Simulation summary

MoVS2Se2 (P-6m2, #187), Sb substitutional on Mo, 1 in every 4 substituted / HSE06+D3(BJ) (remark: doubtful) / total spin magnetic moment of the cell: 6.687 μB